Simulation summary

Bi2 Sc1 Zr1 (R-3m)
functional: r2SCAN+rVV10
formation energy: -0.59 eV/atom

Co1 Ge1 Te1 (Pc)
functional: DFT-r2SCAN
formation energy: -0.04 eV/atom

orthorhombic indium tungstate
functional: DFT-r2SCAN
formation energy: -2.17 eV/atom

Ti4RuO2 (I4/mmm)
functional: DFT-r2SCAN
formation energy: -1.85 eV/atom

As2 Mg4 Te1 (I-4m2)
functional: HSE06+D3
formation energy: -0.74 eV/atom

SiSbAs (Pbam)
functional: DFT-r2SCAN
formation energy: -0.04 eV/atom

Al2 Ir1 Pd2 Tl1 (P4/nmm)
functional: DFT-r2SCAN
formation energy: -0.69 eV/atom

In3 Pt2 Rb1 (P4/nmm)
functional: r2SCAN+rVV10
formation energy: -0.46 eV/atom

O5 Sn2 Zn1 (Cmcm)
functional: DFT-HSE06
formation energy: -1.58 eV/atom

Ca2 Cr1 N3 (C2/c)
functional: DFT-r2SCAN
formation energy: -1.12 eV/atom

Bi2 O13 Zr5 (P-1)
functional: DFT-r2SCAN
formation energy: -3.07 eV/atom

Be2 Cu1 Ga1 Te4 (I-4)
functional: HSE06+D3
formation energy: -0.39 eV/atom

Ru2W3O12 (Cmm2)
functional: DFT-r2SCAN
formation energy: -1.84 eV/atom

Cr23C6-type Fe23B6 (Fm-3m)
functional: DFT-r2SCAN
formation energy: -0.12 eV/atom

ordered Cs0.5K0.5SrMg4Al3SiN8 (P2/m)
functional: DFT-r2SCAN
formation energy: -1.18 eV/atom

B1 Fe15 Ge1 Mn39 (P1)
functional: DFT-r2SCAN
formation energy: 0.09 eV/atom